DFT results

We ran r²SCAN on r²SCAN+rVV10 geometries on a C atom (in a molecule with no bond to the surface; bonded to 2 F and C; one of 2 alike) of intact adsorbed hexafluorobutadiene on amorphous SiO$_{2}$ with 4.1 OH groups/nm² (coverage 0.69 per nm²) (remark: one small patch, and a learned potential made the glass; the surface is metastable, as it has a lower form) and found that its ground-state QTAIM charge of C is 1.29 e, its q$_{Bader}$(C) with the core hole (hole charge included) is 0.30 e, its extra electrons in the adsorbate's Bader volumes with the core hole relative to the ground state (overestimate of charge transfer) is 0.06 and its max–min spread in initial-state C 1s chemical shifts among like atoms is 0.09 eV.